formula	symmetry	functional	remark	Mg3CTe–Mg3SiTe mixing energy (Pm-3m endmembers as reference) [meV per atom]
Mg6SiCTe2	Fm-3m	PET-OMAD-S (machine-learned potential)	doubtful: the cell and its end members may not have kept one structure	-26.11